Calculations on Al2Ga4AsP5 (No. 1) with HSE06 hybrid DFT (remark: doubtful: it includes the strain energy of another functional's geometry) yield a mixing energy relative to Ga6AsP5 and Al6AsP5 in the R3 structure of 1.383 meV atom⁻¹.